DFT results

bare W(110) substrate, ordered monolayer of the phosphonic acid C12H11O3P (R-PO(OH)2 → RPO3H* + ½ H2, R = biphenyl-4-yl), 4.72 molecules per nm², 2 per cell / r2SCAN+rVV10 on rev-vdW-DF2 geometries (remark: not checked against measurements) / per-molecule reaction energy ΔEr (from the uncoated surface and gaseous reactant, ΔEr < 0 favorable): -3.86 eV / Φ_bare: 5.01 eV
clean (100) facet of TiN, ordered monolayer of the phosphonic acid C10H6F17O3P (R-PO(OH)2 → RPO3H* + ½ H2, R = 1H,1H,2H,2H-perfluorodecyl), 3.2 molecules per nm², 2 per cell / rev-vdW-DF2 (remark: not checked against measurements) / per-molecule reaction energy ΔEr (from the uncoated surface and gaseous reactant, ΔEr < 0 favorable): -3.67 eV / reaction energy per unit area relative to the uncoated surface and gas-phase molecules (negative = favorable): -11.8 eV/nm² / Φ_bare: 3.18 eV
bare Ag(111) substrate, ordered monolayer of the phosphonic acid C12H27O3P (R-PO(OH)2 → RPO3H* + ½ H2, R = dodecyl), 3.97 molecules per nm², 2 per cell / BEEF-vdW on rev-vdW-DF2 geometries (remark: not checked against measurements) / per-molecule reaction energy ΔEr (from the uncoated surface and gaseous reactant, ΔEr < 0 favorable): -1.37 eV / Φ_bare: 4.67 eV
bare wurtzite ZnO(10-10), ordered monolayer of the thiol C12H26S (R-SH → RS* + H*, R = dodecyl, H* on a surface anion), 4.47 molecules per nm², 3 per cell / BEEF-vdW on rev-vdW-DF2 geometries (remark: not checked against measurements) / per-molecule reaction energy ΔEr (from the uncoated surface and gaseous reactant, ΔEr < 0 favorable): -2.23 eV
pristine m-HfO2(001), ordered monolayer of the thiol C11H24S (R-SH → RS* + H*, R = undecyl, H* on a surface anion), 2.53 molecules per nm², 2 per cell / optB88-vdW on rev-vdW-DF2 geometries (remark: not checked against measurements; includes a rearrangement of the surface) / per-molecule reaction energy ΔEr (from the uncoated surface and gaseous reactant, ΔEr < 0 favorable): -2.75 eV
Al2O3(0001) (α phase, clean surface), ordered monolayer of the amine C8H19N (R-NH2 → RNH2*, R = octyl), 3.41 molecules per nm², 2 per cell / r2SCAN+rVV10 on rev-vdW-DF2 geometries (remark: not checked against measurements) / per-molecule reaction energy ΔEr (from the uncoated surface and gaseous reactant, ΔEr < 0 favorable): -2.39 eV
bare Mo(110) substrate, ordered monolayer of the alcohol C18H38O (R-OH → RO* + ½ H2, R = octadecyl), 4.09 molecules per nm², 2 per cell / r2SCAN+rVV10 on rev-vdW-DF2 geometries (remark: not checked against measurements) / per-molecule reaction energy ΔEr (from the uncoated surface and gaseous reactant, ΔEr < 0 favorable): -3.26 eV / Φ_bare: 4.77 eV
bare Co(0001) substrate, ordered monolayer of the phosphonic acid C8H19O3P (R-PO(OH)2 → RPO3* + H2, R = octyl), 3.81 molecules per nm², 1 per cell / optB88-vdW on rev-vdW-DF2 geometries (remark: not checked against measurements) / per-molecule reaction energy ΔEr (from the uncoated surface and gaseous reactant, ΔEr < 0 favorable): -1.88 eV
bare Cu(111) substrate, ordered monolayer of C6H6O (R-OH → RO* + ½ H2, R = phenyl), 5.21 molecules per nm², 2 per cell / r2SCAN+rVV10 on rev-vdW-DF2 geometries (remark: not checked against measurements) / per-molecule reaction energy ΔEr (from the uncoated surface and gaseous reactant, ΔEr < 0 favorable): -0.60 eV / Φ_bare: 4.97 eV
Si(111) with every atop Si site capped by one H atom, ordered monolayer of the alkene C13H26 (Si-H* + R-CH=CH2 → Si-CH2CH2R*, R = undecyl), 3.91 molecules per nm², 2 per cell / r2SCAN+rVV10 on rev-vdW-DF2 geometries (remark: not checked against measurements) / per-molecule reaction energy ΔEr (from the uncoated surface and gaseous reactant, ΔEr < 0 favorable): -2.35 eV
bare Pt(111) substrate, ordered monolayer of the thiol C4H10S (R-SH → RS* + ½ H2, R = butyl), 5 molecules per nm², 1 per cell / r2SCAN+rVV10 on rev-vdW-DF2 geometries (remark: not checked against measurements) / per-molecule reaction energy ΔEr (from the uncoated surface and gaseous reactant, ΔEr < 0 favorable): -1.88 eV / Φ_bare: 5.84 eV
pristine m-WO3(001), ordered monolayer of the carboxylic acid C7H6O2 (R-COOH → RCOO* + H*, R = phenyl, H* on a surface anion), 3.69 molecules per nm², 2 per cell / optB88-vdW on rev-vdW-DF2 geometries (remark: not checked against measurements; protons moved, so the layer isn't quite the equation's product) / per-molecule reaction energy ΔEr (from the uncoated surface and gaseous reactant, ΔEr < 0 favorable): -1.77 eV
bare Ru(0001) substrate, ordered monolayer of the carboxylic acid C5H10O2 (R-COOH → RCOO* + ½ H2, R = butyl), 5.29 molecules per nm², 1 per cell / optB88-vdW on rev-vdW-DF2 geometries (remark: not checked against measurements) / per-molecule reaction energy ΔEr (from the uncoated surface and gaseous reactant, ΔEr < 0 favorable): -1.78 eV
α-cristobalite SiO2(101) with 4.9 single silanols per nm², ordered monolayer of the silanetriol C12H25F3O3Si (O-H* + R-Si(OH)3 → O-Si(OH)2R* + H2O, R = 12,12,12-trifluorododecyl), 2.45 molecules per nm², 1 per cell / rev-vdW-DF2 (remark: not checked against measurements; the silanes aren't cross-linked) / per-molecule reaction energy ΔEr (from the uncoated surface and gaseous reactant, ΔEr < 0 favorable): -1.63 eV / reaction energy per unit area relative to the uncoated surface and gas-phase molecules (negative = favorable): -4.0 eV/nm²
bare Au(111) substrate, ordered monolayer of the carboxylic acid C19H38O2 (R-COOH → RCOO* + ½ H2, R = octadecyl), 4.58 molecules per nm², 1 per cell / r2SCAN+rVV10 on rev-vdW-DF2 geometries (remark: not checked against measurements; without the herringbone reconstruction) / per-molecule reaction energy ΔEr (from the uncoated surface and gaseous reactant, ΔEr < 0 favorable): -1.28 eV / Φ_bare: 5.25 eV
bare (101) surface of anatase TiO2, ordered monolayer of the thiol C11H22S (R-SH → RS* + H*, R = undec-10-enyl, H* on a surface anion), 5.17 molecules per nm², 2 per cell / optB88-vdW on rev-vdW-DF2 geometries (remark: not checked against measurements; protons moved, so the layer isn't quite the equation's product) / per-molecule reaction energy ΔEr (from the uncoated surface and gaseous reactant, ΔEr < 0 favorable): -1.95 eV
β-Si3N4(0001) surface with 6.0 OH/nm² and 6.0 NH/nm², ordered monolayer of the silanetriol C12H28O3Si (O-H* + R-Si(OH)3 → O-Si(OH)2R* + H2O, R = dodecyl), 2 molecules per nm², 1 per cell / optB88-vdW on rev-vdW-DF2 geometries (remark: not checked against measurements; the silanes aren't cross-linked) / per-molecule reaction energy ΔEr (from the uncoated surface and gaseous reactant, ΔEr < 0 favorable): -2.02 eV
pristine m-ZrO2(-111), ordered monolayer of the phosphonic acid C11H25O3P (R-PO(OH)2 → RPO3H* + H*, R = undecyl, H* on a surface anion), 2.25 molecules per nm², 1 per cell / optB88-vdW on rev-vdW-DF2 geometries (remark: not checked against measurements; protons moved, so the layer isn't quite the equation's product) / per-molecule reaction energy ΔEr (from the uncoated surface and gaseous reactant, ΔEr < 0 favorable): -4.53 eV
clean (111) facet of Cu2O, ordered monolayer of the thiol C6H6S (R-SH → RS* + H*, R = phenyl, H* on a surface anion), 4.84 molecules per nm², 3 per cell / BEEF-vdW on rev-vdW-DF2 geometries (remark: not checked against measurements; a non-stoichiometric surface may be more stable; the molecules pull a cation off the surface, and may etch it) / per-molecule reaction energy ΔEr (from the uncoated surface and gaseous reactant, ΔEr < 0 favorable): -1.51 eV